PBE+D3(BJ) gives Mo1 Se2 Te2 W1 (Imm2, No. 44) (+1% [001] uniaxial strain) a mean electron effective mass of 0.51 m_e.
MACE-MPA-0 (machine-learned potential) gives bismuth ruthenium oxide (BiRuO3) (R3c, No. 161) a shear modulus (Hill average) of 36.32 GPa, a Young's modulus (Hill average) of 99.23 GPa, an elastic constant C11 of 211.3 GPa, an elastic constant C12 of 155.0 GPa, an elastic constant C13 of 92.59 GPa and an elastic constant C33 of 116.0 GPa.
DFT-r2SCAN gives strontium gallium selenide (SrGa2Se4) (Cccm, No. 66) a volume of 27.2 Å³/atom.
revTPSS gives cubic SrVO3 (Pm-3m) a density of states within about 0.2 eV of the Fermi level of 0.333 states/eV per atom and a spin polarisation near the Fermi level of 19.81 %.
vdW-DF2 predicts that indium yttrium aluminum nitride (In2YAlN4) (Cm, No. 8) has a hole mass (harmonic mean over directions) of 1.441 m_e.
When Ni (fcc, Fm-3m) is measured, the ordered moment is 0.6 μB (for Ni, 0 K, neutron diffraction). rSCAN predicts that Ni (Im-3m, No. 229) has a density of states within about 0.2 eV of the Fermi level of 1.171 states/eV per atom, a mean Fermi velocity of 3.731 10⁵ m/s, a spin polarisation near the Fermi level of -73.55 % and a largest spin moment on one atom of 0.728 μB.
PET-MAD-S 1.6+D3(BJ) (machine-learned potential) predicts that Sb2 Se2 Te1 (R3m, No. 160) (biaxially strained by -1.5% in the (0001) plane) has a lowest optical phonon at the zone centre (negative if imaginary) of 47.12 cm⁻¹.
Measurements on Ba0.5Sr0.5TiO3 (alloy, Pm-3m) find an optical gap of 3.2 eV (film, spin-coated at 8000 rpm on Si(100), annealed 850 C, reflectance Tauc plot). DFT-PBE predicts that barium strontium titanium oxide (BaSrTi2O6) (Cm, No. 8) (biaxially strained by -3% in the (001) plane) has a calculated band gap of 1.84 eV.